[CAM-B3LYP] Tl2MnSnSe4 [I-42m, tetragonal], fixed Tl2MnSnTe4 cell: magnetic moment = 0.00 μB/atom